Within r2SCAN with HSE06 band edges, Zn_Al in cubic aluminum phosphide (dopant-favourable growth limit, (Δμ_Zn, Δμ_Al) = (-0.2, -1.1) eV with respect to the elements) (remark: not checked against measurements) is found to have a defect formation energy at the valence band maximum (q = 0) of 1.03 eV, a defect formation energy at the valence band maximum (q = -1) of 1.53 eV and an energy of defect formation with the Fermi level at the gap centre of 0.39 eV. Within scalar-relativistic PBE0, the Ge + Au system (two neutral atoms in free space) (energy: CM frame, scattering: classical, potential: repulsive part, state: lowest found) (remark: not checked against measurements) is found to have a transport cross-section σtr at E = 100 eV of 4.75 Å², a transport cross-section σtr at E = 300 eV of 3.12 Å², a transport cross-section σtr at E = 1000 eV of 1.76 Å² and a transport cross-section σtr at E = 3000 eV of 0.978 Å².